HSE06 on r2SCAN geometries run on amorphous In-Zn oxide (In:Zn = 5:1), O atom (bonded to 4 In; 3.24 Å from the defect) at an O vacancy holding one H (charge +1; as H on metal; the missing O was bonded to 3 In; nearest metals In at 2.1 Å, In at 2.3 Å, In at 2.5 Å, In at 3.1 Å and In at 3.2 Å) (remark: such values missed their lab check; a learned potential made the glass) finished: ¹⁷O quadrupole coupling constant (C_Q) = 2.28 MHz
ωB97M-V//ωB97X-D3(BJ) run on the gas-phase dissociative electron attachment e⁻ + Mo(iPr)F5 → MoF5⁻ + iPr (remark: not checked against measurements) finished: E_th (thermochemical, 0 K) = -2.37 eV
r2SCAN+rVV10//rev-vdW-DF2 run on Ni(iPr-amd)2 adsorbed on Ni/Si-terminated NiSi(111) precovered with 2.6 Si per nm², 1.54 nm² cell, iPr-amd: N,N'-diisopropylacetamidinate (remark: the same calculation in rev-vdW-DF2 missed its lab check on clean surfaces; the surface itself rearranges; the layer rearranges into a higher form than its reference, and a lower one may exist) finished: adsorption energy E_ads (negative = bound) = -3.57 eV
HSE run on interstitial H near the interface of nitrided SiO2 on the polar faces of 4H-SiC, 3.5 Å into the amorphous SiO2 from interface 1, the Si face, (0001), of 4H-SiC against nitrided SiO2, bonded to 1 O at charge +1, bonded to 1 Si at charge -1, Fermi level at the VBM of 4H-SiC, against H2 molecules (remark: one site in one model; its depth differs with its charge; not checked against measurements) finished: ΔE_f, charge state +1 = -0.71 eV